Computed values

* adsorbate-free β-Si3N4(0001), C atom (bonded to H and 2 C, and to N of the surface) of intact adsorbed pyridine, coverage 0.67 × 10¹⁴ cm⁻²: r2SCAN ΔSCF on r2SCAN+rVV10 geometries (remark: its lab check passed, but had no case like this; the surface is metastable, as it has a lower form) C 1s binding energy (referenced to the vacuum level of the adsorbate-free surface, calibrated to one measured line) 291.54 eV
* amorphous HfO2 with 6.7 OH per nm², C atom (bonded to 3 H and O) of intact adsorbed MeOH, coverage 0.84 per nm²: PBEsol ΔSCF on r2SCAN+rVV10 geometries (remark: its lab check passed, but had no case like this; one small patch, and a learned potential made the glass) C 1s binding energy (referenced to the vacuum level of the adsorbate-free surface, calibrated to one measured line) 291.12 eV
* bare (110) face of NiAl, C atom (in C4F4; bonded to 2 C, and to Ni and Al of the surface) of reacted hexafluorobutadiene (split into 2 × F (on Al) and C4F4 (on Al and Ni)), coverage 1.08 × 10¹⁴ cm⁻²: r2SCAN ΔSCF on r2SCAN+rVV10 geometries (remark: its lab check passed, but had no case like this; other products may be lower) C 1s core-level binding energy relative to E_F (calibrated against one experimental peak) 284.16 eV
* amorphous SiO2 with a surface OH density of 4.1 nm⁻², C atom (bonded to 3 H and N; one of 6 alike) of intact adsorbed Al(NMe2)3, coverage 0.69 × 10¹⁴ cm⁻²: r2SCAN ΔSCF on r2SCAN+rVV10 geometries (remark: its lab check passed, but had no case like this; one small patch, and a learned potential made the glass; the surface is metastable, as it has a lower form; at best metastable, as a reacted form is lower) C 1s binding energy (referenced to the vacuum level of the adsorbate-free surface, calibrated to one measured line) 290.98 eV
* gaseous tris(acetylacetonato)iridium (Ir(acac)3), C atom (bonded to 3 H and C; one of 6 alike), isolated molecular species: r2SCAN ΔSCF on r2SCAN+rVV10 geometries (remark: its lab check passed, but lacked some of these elements) C 1s binding energy (referenced to the vacuum level, calibrated to one measured line) 290.35 eV, E_B(C 1s) − E_B(C 1s of C bonded to 4 H in gas-phase CH4) -0.49 eV, ΔBE_initial(C 1s) vs. C bonded to 4 H in CH4(g) 0.48 eV, electronic relaxation part of the carbon 1s XPS shift, referenced to C attached to 4 H in CH4 vapour -0.97 eV
* bare α-Al2O3(0001), C atom (bonded to 3 H and C; 2.5 Å above the adsorbate-free surface's top heavy atom; one of 2 alike) of intact adsorbed AlEt3, coverage 0.73 per nm²: r2SCAN ΔSCF on r2SCAN+rVV10 geometries (remark: its lab check passed, but had no case like this; at best metastable, as a reacted form is lower) C 1s binding energy (referenced to the vacuum level of the adsorbate-free surface, calibrated to one measured line) 290.15 eV
* clean (0001) surface of ruthenium, C atom (bonded to H, 2 C and Hf; one of 9 alike) of intact adsorbed HfCp2Cl2, coverage 0.99 × 10¹⁴ cm⁻²: PBEsol ΔSCF on r2SCAN+rVV10 geometries (remark: its lab check passed, but had no case like this; at best metastable, as a reacted form is lower) C 1s core-level binding energy relative to E_F (calibrated against one experimental peak) 284.65 eV
* gaseous tris(acetylacetonato)gallium (Ga(acac)3), C atom (bonded to O and 2 C; one of 6 alike), isolated molecule: PBEsol ΔSCF on r2SCAN+rVV10 geometries (remark: its lab check passed, but lacked some of these elements) C 1s binding energy (referenced to the vacuum level, calibrated to one measured line) 292.10 eV, E_B(C 1s) − E_B(C 1s of C bonded to 4 H in gas-phase CH4) 1.26 eV